{"compound": "NaTaO2S", "space_group": "P4/mmm", "method": "DFT-HSE06", "theoretical band gap [eV]": 2.24}
{"compound": "hexagonal BiNi", "space_group": "P63/mmc, No. 194", "system": "keeping the BiPd lattice", "method": "WC", "theoretical band gap [eV]": 0.00, "observed": "unstrained BiNi (B8_1, P63/mmc): band gap 0 eV (a metal, no gap)"}
{"compound": "4H-SiC", "space_group": "P63mc, No. 186", "system": "pressure: 10 GPa", "method": "PBE0@PBE", "theoretical band gap [eV]": 3.86, "observed": "SiC (4H, P63mc) at ambient pressure: band gap 3.26 eV (300 K)"}
{"compound": "rhombohedral Sn3Si3N8", "space_group": "R3, No. 146", "method": "HSE06@PBE", "theoretical band gap [eV]": 2.79}
{"compound": "Mg2Zn2SeTe3", "space_group": "R3m", "method": "DFT-r2SCAN", "theoretical band gap [eV]": 1.78}
{"compound": "cubic Ba2AlNbO6", "space_group": "Fm-3m, No. 225", "method": "DFT-PBE", "theoretical band gap [eV]": 3.02}
{"compound": "V2O5", "space_group": "P21/c", "method": "SCAN", "theoretical band gap [eV]": 1.94, "observed": "V2O5 (Pmmn): band gap 2.1 eV"}
{"compound": "VFe", "space_group": "Cmmm", "system": "on the lattice of MoFe", "method": "PBE+rVV10L", "theoretical band gap [eV]": 0.00}